Computed values

We ran r2SCAN+U on Sr3Mn2O8 (space group R-3m) (remark: has imaginary modes) and found that its most imaginary phonon frequency is -59 cm-1, its highest phonon frequency is 934 cm-1 and its highest longitudinal phonon frequency at gamma is 929 cm-1. We ran r2SCAN meta-GGA on HgRhF6 (space group R-3) (remark: has imaginary modes) and found that its most imaginary phonon frequency is -19 cm-1, its highest phonon frequency is 639 cm-1 and its highest longitudinal phonon frequency at gamma is 635 cm-1. When Ca3(AsO4)2 (space group R-3m) is calculated with r2SCAN meta-GGA (remark: has imaginary modes), the most imaginary phonon frequency is -111 cm-1, the highest phonon frequency is 979 cm-1 and the highest longitudinal phonon frequency at gamma is 979 cm-1. We ran r2SCAN meta-GGA on K3NbO(HF2)F5 (space group C2/c) (remark: has imaginary modes) and found that its most imaginary phonon frequency is -47 cm-1, its highest phonon frequency is 1710 cm-1 and its highest longitudinal phonon frequency at gamma is 1710 cm-1. We ran r2SCAN+rVV10 on Ba4AsPO (space group Cmcm) (remark: has imaginary modes) and found that its most imaginary phonon frequency is -81 cm-1 and its highest phonon frequency is 411 cm-1. We ran r2SCAN meta-GGA on cubic antiperovskite Ca3GeO (space group Pm-3m) (remark: has imaginary modes) and found that its most imaginary phonon frequency is -43 cm-1. We ran r2SCAN meta-GGA on CaAl2TiO6 (space group C2/c) (remark: has imaginary modes) and found that its most imaginary phonon frequency is -47 cm-1, its highest phonon frequency is 929 cm-1 and its highest longitudinal phonon frequency at gamma is 929 cm-1. We ran r2SCAN meta-GGA on Zr3TaN4 (space group R-3m) (remark: has imaginary modes) and found that its most imaginary phonon frequency is -101 cm-1 and its highest phonon frequency is 538 cm-1. We ran r2SCAN+U on CuCoP2O7 (space group P1) (remark: has imaginary modes) and found that its most imaginary phonon frequency is -51 cm-1, its highest phonon frequency is 1211 cm-1 and its highest longitudinal phonon frequency at gamma is 1211 cm-1. When Cu2MnTeO6 (space group R3) is calculated with r2SCAN+U (remark: has imaginary modes), the most imaginary phonon frequency is -194 cm-1. We ran r2SCAN meta-GGA on Pt3Ge2 (space group Cmcm) (remark: has imaginary modes) and found that its most imaginary phonon frequency is -46 cm-1 and its highest phonon frequency is 241 cm-1. When RbInMo2O8 (space group P-3m1) is calculated with r2SCAN meta-GGA (remark: has imaginary modes), the most imaginary phonon frequency is -23 cm-1 and the highest phonon frequency is 990 cm-1. We ran r2SCAN meta-GGA on Ca2LaTaO6 (space group C2/m) (remark: has imaginary modes) and found that its most imaginary phonon frequency is -120 cm-1 and its highest phonon frequency is 779 cm-1. When BaGe2S5 (space group Fd-3m) is calculated with r2SCAN+rVV10 (remark: has imaginary modes), the most imaginary phonon frequency is -27 cm-1 and the highest phonon frequency is 467 cm-1. When AgZrF5 (space group Immm) is calculated with r2SCAN meta-GGA (remark: has imaginary modes), the most imaginary phonon frequency is -18 cm-1, the highest phonon frequency is 655 cm-1 and the highest longitudinal phonon frequency at gamma is 655 cm-1. We ran r2SCAN meta-GGA on SrLaAlS4 (space group P21/m) (remark: has imaginary modes) and found that its most imaginary phonon frequency is -58 cm-1, its highest phonon frequency is 517 cm-1 and its highest longitudinal phonon frequency at gamma is 517 cm-1. When Sr2MnNbO6 (space group I4/m) is calculated with r2SCAN+U (remark: has imaginary modes), the most imaginary phonon frequency is -285 cm-1 and the highest phonon frequency is 830 cm-1. When ZrNbO4 (space group P21/c) is calculated with r2SCAN meta-GGA (remark: has imaginary modes), the most imaginary phonon frequency is -68 cm-1. We ran r2SCAN+U on BaMnP2O7 (space group P-1) (remark: has imaginary modes) and found that its most imaginary phonon frequency is -17 cm-1, its highest phonon frequency is 1251 cm-1 and its highest longitudinal phonon frequency at gamma is 1251 cm-1. When BaTaTeO6 (space group P-31c) is calculated with r2SCAN meta-GGA (remark: has imaginary modes), the most imaginary phonon frequency is -605 cm-1. We ran r2SCAN+rVV10 on W3Se4S2 (space group P-6m2) (remark: has imaginary modes) and found that its most imaginary phonon frequency is -9 cm-1, its highest phonon frequency is 426 cm-1 and its highest longitudinal phonon frequency at gamma is 426 cm-1. We ran r2SCAN meta-GGA on cubic double perovskite Sr2MgTeO6 (remark: has imaginary modes) and found that its most imaginary phonon frequency is -106 cm-1 and its highest phonon frequency is 805 cm-1. We ran r2SCAN meta-GGA on Ba2CaWO6 (space group Fm-3m) (remark: has imaginary modes) and found that its most imaginary phonon frequency is -76 cm-1 and its highest phonon frequency is 840 cm-1. When Zn2Ti3O8 (space group C2/m) is calculated with r2SCAN meta-GGA (remark: has imaginary modes), the most imaginary phonon frequency is -34 cm-1, the highest phonon frequency is 751 cm-1 and the highest longitudinal phonon frequency at gamma is 751 cm-1.